Simulation summary

Within GGA-PBEsol, TiO$_{2}$ in the anatase structure (I41/amd phase, (112) film, biaxial strain of 0%) (remark: not checked against measurements) is found to have a softest optical mode frequency at Γ (24 atoms per cell, LO-TO splitting not included) of 70 cm^-1 and a highest optic-mode wavenumber at the Brillouin-zone centre (cell of 24 atoms, LO–TO splitting omitted) of 807 cm^-1.